Computed values

1. IrMn3Ag2 (Pm), -3% biaxial strain in the (001) plane: DFT (r2SCAN) net spin moment 0.6 μ_B/atom
2. CaWMnP2 (I-4m2, No. 119), +2% [100] uniaxial strain: MVS net spin moment 0.6 μ_B/atom
3. RhPd3 (Pmmn, No. 59): vdW-DF-cx (remark: doubtful: the run may have ended in a false, metastable or unconverged electronic or spin state) net spin moment 0.0 μ_B/atom
4. Rb2NaSmCl6 (Fm-3m, No. 225), cell parameters taken from Cs2NaSmCl6: DFT (PBEsol) net spin moment 0.5 μ_B/atom
5. BaCo2Si (P63/mmc, No. 194): optB86b-vdW+SOC net spin moment 0.4 μ_B/atom
6. D03 Mn3Ga: DFT (r2SCAN) (remark: not the ground state) net spin moment 1.6 μ_B/atom [expt.: Mn3Ga (cubic D0_3, Fm-3m): saturation moment per atom = 0.133 μB (film, 300 K, on V-buffered MgO, possible atomic disorder)]
7. CsCl-type CoSi (Pm-3m), +1.6% uniaxial strain along [001]: DFT (LDA) net spin moment 0.2 μ_B/atom
8. Ru3AlCo3 (R3m, No. 160), -1.2% [0001] uniaxial strain: DFT (r2SCAN) (remark: not the ground state) net spin moment 1.2 μ_B/atom